Simulation summary

With HSE06 hybrid DFT, we obtain for hexagonal Ca$_{2}$In intermetallic (space group P$\bar{6}$2m) (lattice fixed to that of Sr$_{2}$In) a density of states within about 0.2 eV of the Fermi level of 0.498 states/eV per atom, a shear modulus (Hill average) of 10.91 GPa, a Young's modulus (Hill average) of 24.78 GPa, an elastic constant C11 of 27.12 GPa, an elastic constant C12 of 5.76 GPa and an elastic constant C13 of 5.91 GPa.